Computed values

orthorhombic CuAlSSe in Ama2, No. 40 by DFT-HSE06 → heat of formation -0.83 eV/atom
cubic ordered Hf0.5Ti0.5Cr2 in F-43m, No. 216, point defect Cr_Ti^{0}, vs. pure elements, 24 atoms/cell by MACE-MPA-0 (machine-learned potential) → energy of formation 1.27 eV
AuBi in Fddd, (001) surface, 11.6 Å film by DFT-PBEsol → density of states N(E) averaged over approximately EF ± 0.2 eV 0.482 states/eV per atom
Ca2Au3Zn6 in P-62m by DFT-PBEsol → heat of formation -0.38 eV/atom
monoclinic Y-Pd-Cd compound Y3Pd2Cd4 in C2/m, No. 12 by DFT-r2SCAN → heat of formation -0.56 eV/atom
tetragonal Y2Ge3N4O3 in P-42_1m, No. 113 by HSEsol → electron band mass 0.49 m_e
tetragonal Mn-Co-Zn compound MnCoZn2 in I4/mmm, No. 139 by DFT-r2SCAN → V/N 12.8 Å3/atom
Cr2Te2BrI, point defect Pb_Cr (next to 2 Br and 4 Te) in a sheet, 1-in-12 replacement by DFT-PBEsol → cell parameter a 3.841 Å, b 5.358 Å, thickness d from the bottommost to the topmost atom 6.468 Å, mean dopant-site bond length (CN = 6) 3.106 Å, ΔA_atom/A_atom 1.850 %
tetragonal V-Cr-Fe compound V4CrFe3 in P4/mmm, No. 123, point defect v_Fe^{0} (8-fold site), cell size N_atoms = 32 by DFT-PBEsol (remark: doubtful) → net spin magnetization integrated over the cell 2.203 μ_B
cubic lithium hexahydridoplatinate(IV) in Fm-3m, No. 225, point defect In_Pt, 1-in-8 replacement by BEEF-vdW (remark: doubtful: it includes the strain energy of another functional's geometry) → substitution energy 5.83 eV
half-Heusler VRuSb by DFT (LDA) → calculated occupied-unoccupied gap 0.132 eV
orthorhombic V-Cr compound VCr (001) in Imma, No. 74, 8.3 Å slab by DFT-r2SCAN → density of states N(E) averaged over approximately EF ± 0.2 eV 0.919 states/eV per atom
orthorhombic Ti-Ru-Ir compound Ti6Ru5Ir in Immm, No. 71 by DFT-PBEsol (remark: without LO-TO splitting) → highest Γ-point phonon frequency 331 1/cm
HfZr2N in Cmc21 by N12 → density of states N(E) averaged over approximately EF ± 0.4 eV 0.690 states/eV per atom
MgYbGa4 in P-6m2, (11-20) surface, 8.7 Å film by DFT-HSE06 → calculated band gap 0.00 eV
orthorhombic Hf-Fe-In compound HfFeIn5 in Pmmm, No. 47, point defect V_Hf^{0}, vs. pure elements, 28 atoms/cell by DFT-HSE06 (remark: doubtful: it includes the strain energy of another functional's geometry) → energy of formation -0.06 eV
orthorhombic Ti2Cr2GaS8 (titanium chromium gallium sulfide) in Imm2, No. 44 by PBEsol+DMFT → maximum long-time d-shell magnetic moment in the paramagnetic phase 3.000 μ_B, maximum short-time (τ = 0) d-shell moment 3.248 μ_B
Sc3In2Al3N8 in R3m, Cd substituting for In (site 2 of 2), 25% Cd by DFT-r2SCAN → cell parameter a 3.096 Å, lattice parameter c 61.14 Å, mean dopant-site bond length (CN = 6) 2.378 Å, relative change in mean atomic volume 0.415 %
orthorhombic Fe-Rh-Al compound FeRh2Al8 (001) in Immm, No. 71, 16.0 Å slab by DFT-HSE06 (remark: not the ground state) → density of states N(E) averaged over approximately EF ± 0.2 eV 0.254 states/eV per atom, spin polarisation near the Fermi level 21.81 %, maximum atom-resolved spin moment 2.335 μ_B
Ag3VTe4 in P-43m, Bi substituting for Te, 1 in 16 by DFT-r2SCAN (remark: doubtful) → substitution energy 1.49 eV
monoclinic Sc2HfNiCu2Al3 in Cm, No. 8, point defect Ni_Cu^{0}, vs. pure elements, 27 atoms/cell by BEEF-vdW (remark: doubtful: it includes the strain energy of another functional's geometry) → energy of formation -0.74 eV
PtAu3In2 in C2/m by PET-OMAD-S (machine-learned potential) (remark: doubtful: it relaxed to a cell whose proportions differ from the given one's by over 8%) → heat of formation -0.19 eV/atom
VHfTaC3 in I4mm, (110) surface, 4.4 Å film by DFT-PBEsol → density of states N(E) averaged over approximately EF ± 0.2 eV 0.462 states/eV per atom
orthorhombic Sc5Pd2As (scandium palladium arsenide) in Fmmm, No. 69, point defect V_Sc^{0} (11-fold site), cell size N_atoms = 32 by DFT-r2SCAN → density of states N(E) averaged over approximately EF ± 0.4 eV 0.860 states/eV per atom
orthorhombic V4C3 (vanadium carbide) in Cmmm, No. 65, point defect v_V^{0} (5-fold site), 28-atom host supercell, V-rich regime by PET-OMAD-S (machine-learned potential) → energy of formation 5.05 eV
orthorhombic Ca-Pt-Pd-Sn compound Ca2PtPdSn4 in Amm2, No. 38, point defect V_Pt^{0}, vs. pure elements, 32 atoms/cell by DFT-PBEsol → energy of formation 2.02 eV
tetragonal Rh-Pt-Au compound RhPt6Au in P4/mmm, No. 123, point defect V_Au^{0}, vs. pure elements, 32 atoms/cell by DFT-r2SCAN → energy of formation 0.65 eV
In2BiSe in Fddd by DFT-PBEsol → density of states N(E) averaged over approximately EF ± 0.4 eV 0.329 states/eV per atom
cubic Rh-Pd-Ni-Al compound RhPdNiAl (110) in F-43m, No. 216, 8.4 Å slab by DFT (LDA) → net magnetic moment μ 0.19 Bohr magnetons per atom
monoclinic Sb4SeS2Te3 in Cm, No. 8 by rev-vdW-DF2 → mean S–neighbor distance (3 nearest neighbors) 2.736 Å
monoclinic Cd2ZnSeTe2 (010) in Cm, No. 8, 4.4 Å slab by DFT-PBEsol → E_vac − E_VBM 5.48 eV
monoclinic Ti-Mo compound Ti2Mo3 (100) in C2/m, No. 12, 6.3 Å slab by DFT-PBEsol → density of states N(E) averaged over approximately EF ± 0.2 eV 1.285 states/eV per atom